First-principles data

tetragonal niobium nitride (Nb$_4$N$_3$) [I4/mmm], Na$_{\mathrm{Nb}}$ center, the lowest of the inequivalent sites by RPBE on r2SCAN geometries (remark: not checked against measurements) => solution energy (against bulk Na and bulk Nb) 1.49 eV
tetragonal tantalum nitride (Ta$_4$N$_3$) [I4/mmm], H$_{\mathrm{i}}$ center, most stable site, H next to 6 Ta, H taken from H2 gas by r2SCAN+rVV10 on rescaled r2SCAN geometries (remark: not checked against measurements) => solution energy (without zero-point energy) -0.06 eV, solution energy (with zero-point energy from r2SCAN) -0.06 eV
orthorhombic iridium monosilicide [Pnma], Rh$_{\mathrm{Ir}}$ center by PBEsol on r2SCAN geometries (remark: not checked against measurements) => solution energy (against bulk Rh and bulk Ir) -0.37 eV